Calculated properties

Compound & Symmetry & Theory & Remark & ΔE_mix vs. I4̄3m Na₃SbS₄ and I4̄3m Na₃SbSe₄ [meV/atom] \\
\hline
Na3SbSe2S2 & Fmm2 & PBE & doubtful: the cell and its end members may not have kept one structure & -3.503 \\